First-principles data

beta-Si3N4, Hg at the Si position, spin-polarized, total moment 1 μB at charge state -1 and 0 μB at charge state -2 by HISS (remark: such values missed their lab check) -> structural relaxation energy of the q = -1 state from the atomic positions of the q = -2 state 0.61 eV, Huang–Rhys factor S for relaxation in charge state -1 from the geometry of charge state -2 12, effective harmonic phonon energy of the q = -1 potential energy curve in the -1/-2 configuration coordinate diagram 39 meV, structural relaxation energy of the q = -2 state from the atomic positions of the q = -1 state 0.69 eV, Huang–Rhys factor S for relaxation in charge state -2 from the geometry of charge state -1 13, effective harmonic phonon energy of the q = -2 potential energy curve in the -1/-2 configuration coordinate diagram 44 meV